According to r²SCAN, Ga1 Ge1 N1 O2 (C2/m, #12) has a compression modulus of 199 GPa.

According to r²SCAN+rVV10, Al1 P1 (P4₂/mnm, #136) has a compression modulus of 83 GPa. In the lab, Al1 P1 (F-43m) shows a bulk modulus of 95 GPa.

At the PBEsol level, Ba4 O12 Sb2 Sc1 Sn1 (R3̄m, #166) shows a compression modulus of 146 GPa.

According to r²SCAN, C5 Li1 O2 Ti6 (R3m, #160) has a compression modulus of 210 GPa.

At the r²SCAN level, Rh5 S8 Tl1 (P1̄, #2) shows a compression modulus of 74 GPa.

At the r²SCAN level, Si1 Te2 (Fdd2, #43) shows a compression modulus of 14 GPa.

According to PBEsol, B1 ScS has a compression modulus of 111 GPa.

At the r²SCAN+rVV10 level, Mo1 S3 Se1 W1 (P3m1, #156) shows a compression modulus of 57 GPa.

At the r²SCAN level, Mo8 N1 O15 (P1, #1) shows a compression modulus of 260 GPa.

At the r²SCAN level, Bi2 S2 Se1 (R3̄m, #166) shows a compression modulus of 23 GPa.

At the PBEsol level, B1 Be1 N1 Zr2 (R3m, #160) shows a compression modulus of 217 GPa.

At the r²SCAN+U level, Cr1 O3 Ti1 (Cc, #9) shows a compression modulus of 211 GPa.

At the r²SCAN+rVV10 level, Ag3Al5Se9 (Pna21) shows a compression modulus of 49 GPa.

According to r²SCAN, C2 Ni1 Sm1 (Amm2, #38) has a compression modulus of 161 GPa.

According to r²SCAN+rVV10, O6 Te2 Ti1 (P2₁, #4) has a compression modulus of 49 GPa.

At the r²SCAN level, K4Ga4Ge12Si7 (P-43n) shows a compression modulus of 63 GPa.